Calculated properties

Compound & Space group & Case & Method & Remark & Result \\
\hline
Cr$_8$Ru$_5$ & - & thin film exposing the (10$\bar{1}$1) face, thickness of about 8 Å, with substitution of the outermost Cr by Mo & r²SCAN & - & density of states within about 0.2 eV of the Fermi energy 1.079 states/eV per atom \\
RuTlF6 & R-3m & (11-20) surface, 11.6 Å film & HISS & - & electron affinity χ 6.41 eV \\
InGa$_3$Al$_2$N$_6$ & No. 157 & - & PET-MAD-S 1.6 (machine-learned potential) & - & lowest Γ-point phonon frequency excluding acoustic modes (imaginary reported as negative) 139.1 cm^-1 \\
Y4Ag & I4/mmm & (101) surface, 6.9 Å film & SOGGA & - & density of states within about 0.2 eV of the Fermi energy 1.775 states/eV per atom \\
Ba$_2$SrIn & No. 82 & (110) face, 10.0 Å thick layer & r²SCAN & doubtful: it includes the strain energy of another functional's geometry & specific surface energy 0.41 J m⁻² \\
FeAl3Si2 & Pbcn & Ga substituting for Si, 1 in 8 & HISS & - & density of states within about 0.4 eV of the Fermi energy 0.184 states/eV per atom \\
In$_8$TeS$_3$Se$_4$ & No. 6 & - & r2SCAN+rVV10 & - & calculated widest band gap in the vicinity of the Fermi level 0.965 eV; calculated energy separation between the highest filled and lowest empty states 0.965 eV \\
BiGaO$_3$ & No. 62 & (100) face, 8.4 Å thick layer & HSE & - & electron affinity χ 2.69 eV \\